Calculated properties

formula; symmetry; functional; result; lab value
PbBiBS4; P21; r2SCAN shifted to the HSE06 gap + SOC; "n(589 nm, E ⊥ ab) 3.02; a-axis refractive index at 589 nm 3.22; index of refraction along b at a wavelength of 589 nm 3.66"; -
C18H6F18N2; P-1, no. 2; r2SCAN+rVV10 shifted to the HSE06 gap; "refractive index at 589 nm for light polarized at 49° to b 1.47; refractive index at 589 nm for light polarized at 43° to b 1.70; n (λ = 589 nm, E at 44° to a) 1.83"; -
Ba2InAsS5; Cmc2_1, no. 36; r2SCAN+rVV10 shifted to the HSE06 gap; "a-axis refractive index at 589 nm 3.09; index of refraction along b at a wavelength of 589 nm 2.60; refractive index along the c axis at 589 nm 2.82"; -
Zr3O3N2; Cmc2_1, no. 36; r2SCAN shifted to the HSE06 gap; "a-axis refractive index at 589 nm 2.26; index of refraction along b at a wavelength of 589 nm 2.41; refractive index along the c axis at 589 nm 2.34"; -
AuGa5Te8 (gold gallium telluride); C2, no. 5; r2SCAN+rVV10 shifted to the HSE06 gap; "index of refraction at 589 nm for light polarized 41° from the c-axis 3.75; n (λ = 589 nm, E at 41° to a) 3.90; index of refraction along b at a wavelength of 589 nm 4.08"; -
Ca3ZnAl4O10 (calcium zinc aluminum oxide); Pca2_1, no. 29; r2SCAN shifted to the HSE06 gap; "a-axis refractive index at 589 nm 1.69; index of refraction along b at a wavelength of 589 nm 1.70; refractive index along the c axis at 589 nm 1.69"; -
Rb2Tl2PbCl6 (rubidium thallium lead chloride); C2/m, no. 12; r2SCAN shifted to the HSE06 gap + SOC; "index of refraction at 589 nm for light polarized 33° from the c-axis 1.90; n (λ = 589 nm, E at 53° to a) 1.95; index of refraction along b at a wavelength of 589 nm 1.96"; -
C22H20CdN6O10; P-1, no. 2; r2SCAN+rVV10 shifted to the HSE06 gap; "n (λ = 589 nm, E at 48° to a) 1.52; refractive index at 589 nm for light polarized at 36° to b 1.94; n (λ = 589 nm, E at 43° to a) 2.21"; -
C15H11N3O3; Cc, no. 9; r2SCAN+rVV10 shifted to the HSE06 gap; "index of refraction at 589 nm for light polarized 40° from the c-axis 1.69; index of refraction along b at a wavelength of 589 nm 1.87; n (λ = 589 nm, E at 32° to a) 2.46"; -
AgPdCl4 (silver palladium chloride); P-1, no. 2; r2SCAN+rVV10 shifted to the HSE06 gap; "refractive index at 589 nm for light polarized at 35° to b 1.55; n (λ = 589 nm, E at 46° to a) 1.90; refractive index at 589 nm for light polarized in a second direction, also 46° from a 2.10"; -
C18H6Ag2N14; P21/c; r2SCAN+rVV10 shifted to the HSE06 gap; "n (λ = 589 nm, E at 4° to a) 1.63; index of refraction along b at a wavelength of 589 nm 1.68; refractive index (589 nm, nearly ⊥ ab plane) 2.06"; -
HoNbO4 (holmium niobium oxide); C2/c, no. 15; r2SCAN shifted to the HSE06 gap; "index of refraction along b at a wavelength of 589 nm 2.09; refractive index n for 589 nm light polarised nearly normal to the b–c plane 2.13; index of refraction at 589 nm for light polarized 8° from the c-axis 2.21"; -
C4H12Cl2CoN20; P4nc; r2SCAN+rVV10 shifted to the HSE06 gap; "ordinary index n_o at 589 nm (E ⊥ c) 1.76; refractive index along the c axis at 589 nm 1.70"; -
Na2ZnO2 (sodium zinc oxide); P2_1/c, no. 14; r2SCAN shifted to the HSE06 gap; "index of refraction at 589 nm for light polarized 26° from the c-axis 1.78; index of refraction along b at a wavelength of 589 nm 1.80; n (λ = 589 nm, E at 31° to a) 1.83"; -
Cr2Ti3Sb(PO4)6; P1, no. 1; r2SCAN+U shifted to the HSE06 gap; "index of refraction at 589 nm for light polarized 58° from the c-axis 1.85; n (λ = 589 nm, E at 16° to a) 1.87; refractive index at 589 nm for light polarized at 25° to b 2.04"; -
CsVO2(NO3)2; P2_12_12_1, no. 19; r2SCAN shifted to the HSE06 gap; "a-axis refractive index at 589 nm 1.73; index of refraction along b at a wavelength of 589 nm 1.79; refractive index along the c axis at 589 nm 1.79"; -
CsRbS (cesium rubidium sulfide); P4/nmm, no. 129; r2SCAN+rVV10 shifted to the HSE06 gap; "ordinary index n_o at 589 nm (E ⊥ c) 1.91; refractive index along the c axis at 589 nm 1.92"; -
C17H11N3; P-1, no. 2; r2SCAN+rVV10 shifted to the HSE06 gap; "n (λ = 589 nm, E at 25° to a) 1.68; refractive index at 589 nm for light polarized at 8° to b 2.05; index of refraction at 589 nm for light polarized 23° from the c-axis 2.24"; -
TiVS3 (titanium vanadium sulfide); R-3, no. 148; r2SCAN shifted to the HSE06 gap; "ordinary index n_o at 589 nm (E ⊥ c) 2.76; refractive index along the c axis at 589 nm 3.42"; -
NaSr3NbO6 (sodium strontium niobium oxide); R-3c, no. 167; r2SCAN shifted to the HSE06 gap; "ordinary index n_o at 589 nm (E ⊥ c) 1.97; refractive index along the c axis at 589 nm 1.96"; -
Ba2AmTaO6; R-3; r2SCAN shifted to the HSE06 gap; "ordinary index n_o at 589 nm (E ⊥ c) 2.07; refractive index along the c axis at 589 nm 2.06"; -
MgCd(AsO4)F; C2/c, no. 15; r2SCAN shifted to the HSE06 gap; "refractive index at 589 nm normal to the bc plane 1.76; refractive index along the c axis at 589 nm 1.77; index of refraction along b at a wavelength of 589 nm 1.79"; -
KLiPbF4 (potassium lithium lead fluoride); P2_1/m, no. 11; r2SCAN shifted to the HSE06 gap + SOC; "index of refraction along b at a wavelength of 589 nm 1.62; refractive index (589 nm, nearly ⊥ ab plane) 1.64; n (λ = 589 nm, E at 5° to a) 1.65"; -
C22H17P; P2_1, no. 4; r2SCAN+rVV10 shifted to the HSE06 gap; "n (λ = 589 nm, E at 10° to a) 1.85; index of refraction along b at a wavelength of 589 nm 2.07; refractive index (589 nm, nearly ⊥ ab plane) 2.66"; -
ordered In0.5Al0.5I2; P2_1/m, no. 11; r2SCAN+rVV10 shifted to the HSE06 gap; "index of refraction at 589 nm for light polarized 31° from the c-axis 2.21; n (λ = 589 nm, E at 25° to a) 2.25; index of refraction along b at a wavelength of 589 nm 2.28"; -
Gd3NbO7 (gadolinium niobium oxide); Pc, no. 7; r2SCAN shifted to the HSE06 gap; "n (λ = 589 nm, E at 23° to a) 2.05; index of refraction along b at a wavelength of 589 nm 2.13; index of refraction at 589 nm for light polarized 51° from the c-axis 2.14"; -
KScF4 (potassium scandium fluoride); C2/m, no. 12; r2SCAN shifted to the HSE06 gap; "index of refraction along b at a wavelength of 589 nm 1.41; index of refraction at 589 nm for light polarized 20° from the c-axis 1.42; n (λ = 589 nm, E at 38° to a) 1.43"; -
Ba2(BO3)Br; P-3m1, no. 164; r2SCAN shifted to the HSE06 gap; "ordinary index n_o at 589 nm (E ⊥ c) 1.78; refractive index along the c axis at 589 nm 1.75"; -
C14H10IN; Cc; r2SCAN+rVV10 shifted to the HSE06 gap; "index of refraction along b at a wavelength of 589 nm 1.83; n (λ = 589 nm, E at 29° to a) 1.88; index of refraction at 589 nm for light polarized 39° from the c-axis 2.11"; -
Ni(NH3)4(NO2)2; C2/m; r2SCAN+U+rVV10 shifted to the HSE06 gap; "index of refraction along b at a wavelength of 589 nm 1.52; a-axis refractive index at 589 nm 1.63; n(589 nm, E ⊥ ab) 1.80"; Ni(NH3)4(NO2)2 (phase not stated): refractive index 1.491 (least principal value)
SrPb5Br12 (strontium lead bromide); C2/m, no. 12; r2SCAN+rVV10 shifted to the HSE06 gap; "n(589 nm, E ⊥ ab) 2.14; index of refraction along b at a wavelength of 589 nm 2.24; a-axis refractive index at 589 nm 2.24"; -
Cs2CeAg2Te4; C2/m; r2SCAN+rVV10 shifted to the HSE06 gap; "refractive index n for 589 nm light polarised nearly normal to the b–c plane 2.94; index of refraction at 589 nm for light polarized 6° from the c-axis 2.78; index of refraction along b at a wavelength of 589 nm 2.96"; -